Computed values

Compound; System; Functional; Remark; Binding energy (positive if bound) relative to 2 separate atoms of interstitial F 3.2 Å into the amorphous SiO2 (Fermi level at the VBM of 4H-SiC) [eV]; Binding energy (positive if bound) relative to 2 separate atoms of interstitial F 3.2 Å into the amorphous SiO2 (Fermi level at mid-gap of 4H-SiC) [eV]; Binding energy (positive if bound) relative to 2 separate atoms of interstitial F 3.2 Å into the amorphous SiO2 (Fermi level at the CBM of 4H-SiC) [eV]
an O vacancy with added 2 F near the interface of SiO2 on the polar faces of 4H-SiC; 5.0 Å into the amorphous SiO2 from interface 1, the Si face, (0001), of 4H-SiC against SiO2; r2SCAN; "one site in one model; not checked against measurements"; 9.45; 6.85; 4.24